{"formula": "Lu2Mo3O12", "sg": "Pbcn", "case": "interstitial Li", "xc": "DFT (r2SCAN)", "binding energy for single-Li insertion [eV]": 1.03, "insertion voltage V_ins (one Li atom added) [V]": 1.03, "relaxation volume Ω_rel of an interstitial lithium atom [Å³]": -26.4, "difference in total cell magnetic moment (with minus without one interstitial Li atom) [μB]": 1}
{"formula": "calcium titanium oxide (Ca2Ti3O8)", "sg": "C2/m", "case": "Li interstitial defect (Li_{i})", "xc": "DFT (r2SCAN)", "remark": "may include the filling of a band", "binding energy for single-Li insertion [eV]": 0.88, "insertion voltage V_ins (one Li atom added) [V]": 0.88}
{"formula": "magnesium aluminum oxide (MgAl6O10)", "sg": "Cm", "case": "Li interstitial defect (Li_{i})", "xc": "DFT (r2SCAN)", "remark": "may include the filling of a band", "binding energy for single-Li insertion [eV]": 0.26, "insertion voltage V_ins (one Li atom added) [V]": 0.26}
{"formula": "rhodium tungsten oxide (Rh2WO6)", "sg": "P4_2/mnm", "case": "Li interstitial defect (Li_{i})", "xc": "DFT (r2SCAN)", "binding energy for single-Li insertion [eV]": 1.87, "insertion voltage V_ins (one Li atom added) [V]": 1.87, "relaxation volume Ω_rel of an interstitial lithium atom [Å³]": 5.6, "difference in total cell magnetic moment (with minus without one interstitial Li atom) [μB]": 0.00}
{"formula": "strontium copper nitride (Sr6Cu3N5)", "sg": "P4_2mc", "case": "Li interstitial defect (Li_{i})", "xc": "DFT (r2SCAN)", "remark": "may include the filling of a band", "binding energy for single-Li insertion [eV]": -1.42, "insertion voltage V_ins (one Li atom added) [V]": -1.42}
{"formula": "iridium germanide (Ir2Ge5)", "sg": "C2/c", "case": "Li interstitial defect (Li_{i})", "xc": "DFT (r2SCAN)", "binding energy for single-Li insertion [eV]": 0.17, "insertion voltage V_ins (one Li atom added) [V]": 0.17, "relaxation volume Ω_rel of an interstitial lithium atom [Å³]": 13.2, "difference in total cell magnetic moment (with minus without one interstitial Li atom) [μB]": 0.00}
{"formula": "Zr6O2N", "sg": "Pnnm", "case": "interstitial Li", "xc": "DFT (r2SCAN)", "remark": "with one O atom pushed out of its site, with the framework broken", "binding energy for single-Li insertion [eV]": -2.43}
{"formula": "CsC2N5", "sg": "C2/c", "case": "interstitial Li", "xc": "DFT (r2SCAN)", "binding energy for single-Li insertion [eV]": 0.04, "insertion voltage V_ins (one Li atom added) [V]": 0.04, "relaxation volume Ω_rel of an interstitial lithium atom [Å³]": 5.0, "difference in total cell magnetic moment (with minus without one interstitial Li atom) [μB]": 1}